DFT results

Task: estimate the harmonic transition-state theory on r²SCAN+rVV10//rev-vdW-DF2 result for Al(Me-amd)I* + I* formation from Al(Me-amd)I2* on the Al/Co-terminated (110) facet of CoAl (Me-amd: N,N'-dimethylacetamidinate) (remark: the same calculation in rev-vdW-DF2 missed its lab check on barriers; the slab's lower magnetic state isn't used).
Answer: log10 of the reactive sticking coefficient at 300 °C 0.0

Q: What does harmonic transition-state theory on rev-vdW-DF2 give for MoO2Br2* → MoOBr2* + O* on Mo(110) precovered with 5.3 H/nm² (in-plane cell area 1.12 nm²) (remark: this method missed its lab check on clean surfaces' barriers; the barrier may be too high, as the path starts above the reactants' lowest state; may be too fast, as any rise to the separated fragments isn't counted)?
A: The log10 of the reactive sticking probability at 300 °C, assuming no blocking by the layer is 0.0.

Q: What does harmonic transition-state theory on r²SCAN+rVV10//rev-vdW-DF2 give for the reaction Ni(acac)2* → Ni(acac)* + acac* on Al/Ni-terminated NiAl(110) precovered with 2.4 CH3 per nm² (1.64 nm² cell, acac: acetylacetonate) (remark: the same calculation in rev-vdW-DF2 missed its lab check on clean surfaces' barriers; any barrier to entering the layer is left out; only an estimate, as no saddle converged; may be too fast, as any rise to the separated fragments isn't counted)?
A: The log10 of the reactive sticking probability at 300 °C, assuming no blocking by the layer is 0.0.

Task: estimate the harmonic transition-state theory on optB88-vdW//rev-vdW-DF2 result for the reaction Ir(MeCp)(cod)* → Ir(cyclo[CCH2CH2CHCHCH2CH2CH])(MeCp)* + H* on Ir(111) precovered with 0.6 (MeCp) per nm² (1.61 nm² cell, cod: 1,5-cyclooctadiene) (remark: the same calculation in rev-vdW-DF2 missed its lab check on clean surfaces' barriers; any barrier to entering the layer is left out; may be too fast, as any rise to the separated fragments isn't counted).
Answer: log10 of the reactive sticking probability at 300 °C, assuming no blocking by the layer -0.5

Task: estimate the harmonic transition-state theory on r²SCAN+rVV10//rev-vdW-DF2 result for the reaction Ru(PhEt)(chd)* → Ru(cyclo[C(CHCH3)CHCHCHCHCH])(chd)* + H* on Ru(0001) precovered with 1.3 PhEt per nm² (1.59 nm² cell, PhEt: ethylbenzene, chd: 1,3-cyclohexadiene) (remark: the same calculation in rev-vdW-DF2 missed its lab check on clean surfaces' barriers; any barrier to entering the layer is left out; may be too fast, as any rise to the separated fragments isn't counted).
Answer: log10 of the reactive sticking probability at 300 °C, assuming no blocking by the layer 0.0

Q: What does harmonic transition-state theory on RPBE//rev-vdW-DF2 give for the surface reaction Al(CH3)3(a) → Al(CH3)2(a) + CH3(a) on Al-terminated RuAl(100) with Ru preadsorbed at 22.3 atoms nm⁻² (in-plane cell area 1.07 nm²) (remark: the program warned about an electronic state; the layer is metastable; no saddle was found on the path; may be too fast, as any rise to the separated fragments isn't counted)?
A: The log10 of the reactive sticking coefficient at 300 °C is 0.0.

Q: What does harmonic transition-state theory on r²SCAN+rVV10//rev-vdW-DF2 give for Si3H8* dissociation into SiH3SiH2SiH2* and H* on the Si-terminated (112) surface of tetragonal MoSi2 with 12.1 preadsorbed O atoms per nm² (in-plane cell area 1.24 nm²) (remark: the same calculation in rev-vdW-DF2 missed its lab check on clean surfaces' barriers; the layer has a lower arrangement that the search missed; the surface itself rearranges; may include a further rebuilding of the surface; any barrier to entering the layer is left out; the saddle is mainly another motion than the bond's breaking)?
A: The log10 of the reactive sticking probability at 300 °C, assuming no blocking by the layer is -4.8.

Q: What does harmonic transition-state theory on r²SCAN+rVV10//rev-vdW-DF2 give for H loss from H2O* to give OH* and H* on the Si-terminated (111) facet of CoSi2 already carrying 10.8 O adatoms per nm² (in-plane cell area 1.12 nm²) (remark: the same calculation in rev-vdW-DF2 missed its lab check on clean surfaces' barriers; the layer has a lower arrangement that the search missed; the barrier may be too high, as the path starts above the reactants' lowest state; the surface itself rearranges; counts from the reactant's rearranged layer; the top may be too high, as its layer is in a higher form than the reactant's; may include a further rebuilding of the surface; may be too fast, as any rise to the separated fragments isn't counted)?
A: The log10 of the reactive sticking probability at 300 °C, assuming no blocking by the layer is -9.0.